{"formula": "Ni-Cu-Pt compound NiCuPt", "sg": "Imma", "case": "under an applied pressure of 4.5 GPa", "xc": "BLYP", "magnetization M [Bohr magnetons per atom]": 0.18}
{"formula": "Ni-Al compound Ni₂Al₃", "sg": "P6₃/mmc", "case": "under an applied pressure of 6 GPa", "xc": "MS-B86bl", "mean atomic volume [Å³ per atom]": 14.0}
{"formula": "vanadium iridium silicide VIrSi", "sg": "P-62m", "xc": "MACE-MPA-0 (machine-learned potential)", "second-order elastic constant C44 [GPa]": 115.8, "ν_VRH": 0.305, "polycrystalline longitudinal elastic wave velocity vl [km s⁻¹]": 5.681, "speed of sound (shear waves, polycrystal) [km s⁻¹]": 3.007, "Debye temperature (elastic) [K]": 418.0}
{"formula": "W-Co-Fe compound WCoFe₆", "sg": "Fmmm", "xc": "PBEsol", "remark": "doubtful", "density ρ [g/cm^3]": 11.15, "average nearest-neighbour interatomic distance [Å]": 2.379, "lattice parameter along the a axis [Å]": 4.933, "lattice parameter b [Å]": 7.002, "cell parameter along the c axis [Å]": 9.969, "average distance from the Fe site to its 12 nearest neighbors [Å]": 2.472}
{"formula": "PtNiSi2", "sg": "Pm", "case": "+1.6% biaxial strain in the (001) plane", "xc": "PBEsol", "mean atomic volume [Å³ per atom]": 13.6}
{"formula": "Al₇InAs₇P", "sg": "Cm", "case": "under an applied pressure of 8 GPa", "xc": "r2SCAN", "direction-averaged hole mass mh (harmonic mean) [m0]": 0.328}
{"formula": "niobium boride Nb₃B₄", "sg": "Immm", "case": "+2.4% (010) biaxial strain", "xc": "MS2", "near-Fermi-level density of states (DOS, window half-width ≈ 0.2 eV) [states/eV per atom]": 0.294}
{"formula": "CuAsN₂", "sg": "I-42d", "xc": "PBEsol+D3", "remark": "without LO-TO splitting", "highest optical phonon frequency at Γ [cm^-1]": 679}
{"formula": "Mg-Rh-Al compound Mg₂RhAl₃", "sg": "R-3m", "case": "under an applied pressure of 10 GPa", "xc": "r2SCAN+SOC", "mean atomic volume [Å³ per atom]": 15.3}
{"formula": "Mg₇CdS₆Se₂", "sg": "P3m1", "case": "(0001) biaxial strain, ε∥ = +3%, ε⊥ = 0", "xc": "HSEsol", "computed smallest direct gap [eV]": 3.139}
{"formula": "lutetium bismuth oxide LuBiO₂", "sg": "R-3m", "xc": "vdW-DF-C09", "mean atomic volume [Å³ per atom]": 17.6}
{"formula": "LaPtGe2Si", "sg": "I4mm", "xc": "PET-OMat-S (machine-learned potential)", "lowest zone-center optical phonon frequency (negative if imaginary) [cm^-1]": 86.50}
{"formula": "Co-Ag-Al compound Co₄Ag₃Al", "sg": "Cm", "case": "in the ferromagnetic phase", "xc": "LDA", "magnetization M [Bohr magnetons per atom]": 0.70}
{"formula": "Zr-Cu-Al compound ZrCuAl", "sg": "Imma", "xc": "r2SCAN+rVV10", "near-Fermi-level density of states (DOS, window half-width ≈ 0.2 eV) [states/eV per atom]": 0.517, "spin polarisation near the Fermi level [%]": -4.94, "maximum site-projected spin moment [μB]": 0.711}
{"formula": "B2 TiCo", "sg": "Pm-3m", "xc": "WC", "near-Fermi-level density of states (DOS, window half-width ≈ 0.2 eV) [states/eV per atom]": 1.095, "average vF [10⁵ m/s]": 3.072, "spin polarisation near the Fermi level [%]": 18.64, "maximum site-projected spin moment [μB]": 0.792}
{"formula": "Ge₄SSe₃", "sg": "Pm", "xc": "rev-vdW-DF2", "me* [m0]": 0.25}